We ran r²SCAN+D3(BJ) on Zr3SSe5 in #156 (under 2 GPa pressure) and found that its relative volume change is -5.197 %.